{"formula": "Co1 Zn1 Zr3", "sg": "P4mm", "case": "spin-paired calculation", "xc": "r²SCAN", "mass per unit volume [g/cm^3]": 7.20, "cohesive energy Ec [eV per atom]": 4.83, "N(EF) [per eV per atom]": 0.686}
{"formula": "CaAs2Se4", "sg": "C2/c", "xc": "r²SCAN", "mass per unit volume [g/cm^3]": 4.29, "energy above the lowest-energy combination of other phases [meV per atom]": 118, "cohesive energy Ec [eV per atom]": 3.21}
{"formula": "SnGe3Te4", "sg": "R3m", "xc": "r2SCAN+rVV10", "mass per unit volume [g/cm^3]": 6.10, "energy above the lowest-energy combination of other phases [meV per atom]": 38, "cohesive energy Ec [eV per atom]": 3.29}
{"formula": "Ca1 N1 Sb1 Sr2", "sg": "P4/mmm", "xc": "r²SCAN", "mass per unit volume [g/cm^3]": 4.45, "energy above the lowest-energy combination of other phases [meV per atom]": 16}
{"formula": "YFeOs", "sg": "Pnma", "xc": "r²SCAN", "mass per unit volume [g/cm^3]": 10.11, "energy above the lowest-energy combination of other phases [meV per atom]": 179, "cohesive energy Ec [eV per atom]": 5.70, "N(EF) [per eV per atom]": 0.70}
{"formula": "Ru3 Si2 V1", "sg": "Cmcm", "xc": "r²SCAN", "mass per unit volume [g/cm^3]": 8.97, "energy above the lowest-energy combination of other phases [meV per atom]": 4, "cohesive energy Ec [eV per atom]": 6.13, "N(EF) [per eV per atom]": 0.36}
{"formula": "Cr1 O6 Sn2", "sg": "P-42_1m", "xc": "r2SCAN+U+rVV10", "mass per unit volume [g/cm^3]": 6.38, "energy above the lowest-energy combination of other phases [meV per atom]": 36, "N(EF) [per eV per atom]": 0.04}
{"formula": "Ir1 Mn1 O3", "sg": "R-3", "xc": "r2SCAN+U", "mass per unit volume [g/cm^3]": 8.86, "N(EF) [per eV per atom]": 0.443}
{"formula": "TaW4C5", "sg": "Amm2", "xc": "r²SCAN", "mass per unit volume [g/cm^3]": 15.28, "energy above the lowest-energy combination of other phases [meV per atom]": 95, "cohesive energy Ec [eV per atom]": 7.97, "N(EF) [per eV per atom]": 0.29}
{"formula": "Mo1 Sn2 Te5", "sg": "P-1", "xc": "r2SCAN+rVV10", "mass per unit volume [g/cm^3]": 6.65, "energy above the lowest-energy combination of other phases [meV per atom]": 25, "cohesive energy Ec [eV per atom]": 3.42, "N(EF) [per eV per atom]": 0.39}
{"formula": "In1 P1 S2 Si1", "sg": "P6_3/mmc", "xc": "r2SCAN+rVV10", "mass per unit volume [g/cm^3]": 3.97, "energy above the lowest-energy combination of other phases [meV per atom]": 300, "cohesive energy Ec [eV per atom]": 3.73, "N(EF) [per eV per atom]": 0.24}
{"formula": "Si2O3NH", "sg": "R-3m", "xc": "r2SCAN+rVV10", "mass per unit volume [g/cm^3]": 1.48, "energy above the lowest-energy combination of other phases [meV per atom]": 49, "cohesive energy Ec [eV per atom]": 5.83}